TiAgPt2 (P-6m2) by vdW-DF2 => density of electronic states g(E) within roughly 0.2 eV on either side of the Fermi level 0.721 states/eV per atom, average Fermi velocity 4.789 10⁵ m/s
rutile-type ruthenium dioxide, at a pressure of 3 GPa by WC => density of electronic states g(E) within roughly 0.2 eV on either side of the Fermi level 0.547 states/eV per atom
B31 nickel monosilicide by PBE => density of electronic states g(E) within roughly 0.2 eV on either side of the Fermi level 0.259 states/eV per atom
germanium, at a pressure of 4 GPa by RPBE => density of electronic states g(E) within roughly 0.2 eV on either side of the Fermi level 0.011 states/eV per atom
CsCl-type YCu by AM05 => density of electronic states g(E) within roughly 0.2 eV on either side of the Fermi level 0.576 states/eV per atom, average Fermi velocity 5.895 10⁵ m/s, direction-averaged Drude plasma frequency 5.294 eV, orientation-averaged ρλ product 10.96 10⁻¹⁶ Ω m²
ZrPd2Si2 (I4/mmm), cell parameters taken from ZrNi2Si2 by r²SCAN => density of electronic states g(E) within roughly 0.2 eV on either side of the Fermi level 0.464 states/eV per atom
GaIn2 (Fm-3m), on the lattice of PtIn2 by PBE => density of electronic states g(E) within roughly 0.2 eV on either side of the Fermi level 0.453 states/eV per atom
HfZr2CN2 (P3m1) by PBEsol => density of electronic states g(E) within roughly 0.2 eV on either side of the Fermi level 0.286 states/eV per atom, shear modulus (VRH average) 174.9 GPa, Young's modulus E in the Hill approximation 429.1 GPa, second-order elastic constant C11 488.5 GPa, second-order elastic constant C12 136.2 GPa, second-order elastic constant C13 162.6 GPa
lutetium (P63/mmc), +2% uniaxial deformation along [0001], cell otherwise fixed by r²SCAN => density of electronic states g(E) within roughly 0.2 eV on either side of the Fermi level 1.734 states/eV per atom, average Fermi velocity 2.897 10⁵ m/s, direction-averaged Drude plasma frequency 3.977 eV, intraband plasma frequency ωp (E ∥ ab) 3.252 eV, Drude plasma energy ħω_p along the c axis 5.128 eV, orientation-averaged ρλ product 10.14 10⁻¹⁶ Ω m²
Hf2RuC (P63/mmc), cell parameters taken from Ti2RuC by PBEsol => density of electronic states g(E) within roughly 0.2 eV on either side of the Fermi level 0.495 states/eV per atom
L12 Ni3Ge (Pm-3m) by r²SCAN (remark: doubtful) => density of electronic states g(E) within roughly 0.2 eV on either side of the Fermi level 0.490 states/eV per atom
NiCu3 (Pm-3m), on the lattice of PtCu3 by vdW-DF-cx (remark: doubtful) => density of electronic states g(E) within roughly 0.2 eV on either side of the Fermi level 0.590 states/eV per atom, average Fermi velocity 3.935 10⁵ m/s
CsCl-type ScRu, biaxially strained by -1% in the (001) plane by LDA => density of electronic states g(E) within roughly 0.2 eV on either side of the Fermi level 0.846 states/eV per atom, average Fermi velocity 5.534 10⁵ m/s, direction-averaged Drude plasma frequency 7.758 eV, intraband plasma frequency ωp (E ∥ ab) 7.780 eV, Drude plasma energy ħω_p along the c axis 7.714 eV, orientation-averaged ρλ product 6.110 10⁻¹⁶ Ω m²
C15 SrRh2 by r2SCAN+SOC => density of electronic states g(E) within roughly 0.2 eV on either side of the Fermi level 1.029 states/eV per atom
Ta2HfC3 (I4/mmm), cell parameters taken from Ta2NbC3 by r²SCAN => density of electronic states g(E) within roughly 0.2 eV on either side of the Fermi level 0.266 states/eV per atom, direction-averaged Drude plasma frequency 7.043 eV, intraband plasma frequency ωp (E ∥ ab) 6.910 eV, Drude plasma energy ħω_p along the c axis 7.301 eV, orientation-averaged ρλ product 9.064 10⁻¹⁶ Ω m², resistivity–mean free path product in the basal plane 9.334 10⁻¹⁶ Ω m²
LuRu2Si2 (I4/mmm) by PBEsol => density of electronic states g(E) within roughly 0.2 eV on either side of the Fermi level 0.509 states/eV per atom, shear modulus (VRH average) 78.62 GPa, Young's modulus E in the Hill approximation 204.8 GPa, second-order elastic constant C11 272.9 GPa, second-order elastic constant C12 124.1 GPa, second-order elastic constant C13 125.1 GPa
kotulskite (palladium monotelluride), at a pressure of 3 GPa by PBE => density of electronic states g(E) within roughly 0.2 eV on either side of the Fermi level 0.482 states/eV per atom, average Fermi velocity 5.910 10⁵ m/s
rock-salt InP (Fm-3m) by PBEsol+D3 => density of electronic states g(E) within roughly 0.2 eV on either side of the Fermi level 0.507 states/eV per atom, average Fermi velocity 7.666 10⁵ m/s
BV2 (P-3m1), cell parameters taken from CV2 by PBE => density of electronic states g(E) within roughly 0.2 eV on either side of the Fermi level 0.714 states/eV per atom, average Fermi velocity 3.273 10⁵ m/s
B2 TiRu (Pm-3m) by PBEsol+SOC => density of electronic states g(E) within roughly 0.2 eV on either side of the Fermi level 0.262 states/eV per atom, average Fermi velocity 6.865 10⁵ m/s
WMo3 (P4/mmm) by PBEsol (remark: doubtful) => density of electronic states g(E) within roughly 0.2 eV on either side of the Fermi level 0.513 states/eV per atom
TiWSi (P3m1) by r²SCAN => density of electronic states g(E) within roughly 0.2 eV on either side of the Fermi level 0.468 states/eV per atom, average Fermi velocity 2.345 10⁵ m/s, direction-averaged Drude plasma frequency 2.344 eV, intraband plasma frequency ωp (E ∥ ab) 2.370 eV, Drude plasma energy ħω_p along the c axis 2.290 eV, orientation-averaged ρλ product 31.25 10⁻¹⁶ Ω m²
NiPd (I41/amd), on the lattice of NiCu by PBEsol => density of electronic states g(E) within roughly 0.2 eV on either side of the Fermi level 1.362 states/eV per atom, average Fermi velocity 2.844 10⁵ m/s, spin polarization near EF -67.48 %, largest local magnetic moment (spin contribution) 0.719 μB
RuIrAgMo (P3m1), cell parameters taken from RuIrAgCu by LDA => density of electronic states g(E) within roughly 0.2 eV on either side of the Fermi level 0.686 states/eV per atom, average Fermi velocity 5.159 10⁵ m/s
rock-salt zirconium nitride by revPBE => density of electronic states g(E) within roughly 0.2 eV on either side of the Fermi level 0.328 states/eV per atom, average Fermi velocity 10.31 10⁵ m/s
L12 Au3Ag by r²SCAN (remark: doubtful) => density of electronic states g(E) within roughly 0.2 eV on either side of the Fermi level 0.316 states/eV per atom
AgAuSn (I4/mmm) by PBE => density of electronic states g(E) within roughly 0.2 eV on either side of the Fermi level 0.366 states/eV per atom, shear modulus (VRH average) 18.02 GPa, Young's modulus E in the Hill approximation 50.35 GPa, second-order elastic constant C11 92.89 GPa, second-order elastic constant C12 80.81 GPa, second-order elastic constant C13 70.06 GPa
D022 vanadium trialuminide (I4/mmm), ε_[110] = -1.6%, uniaxial by LDA (remark: doubtful) => density of electronic states g(E) within roughly 0.2 eV on either side of the Fermi level 0.208 states/eV per atom
Ge2SiC (P-4m2), ε_[001] = -2%, uniaxial by GFN1-xTB (tight binding) => density of electronic states g(E) within roughly 0.2 eV on either side of the Fermi level 0.086 states/eV per atom, strain-induced change in total energy 2.491 meV per atom, uniaxial stress (tension positive) -2.216 GPa
WRu2 (I4/mmm) by PW91 => density of electronic states g(E) within roughly 0.2 eV on either side of the Fermi level 1.238 states/eV per atom, average Fermi velocity 4.235 10⁵ m/s
YCdGe (P63/mmc) by PBEsol => density of electronic states g(E) within roughly 0.2 eV on either side of the Fermi level 0.469 states/eV per atom
iridium oxide (P42/mnm), at a pressure of 1.5 GPa by LDA => density of electronic states g(E) within roughly 0.2 eV on either side of the Fermi level 0.464 states/eV per atom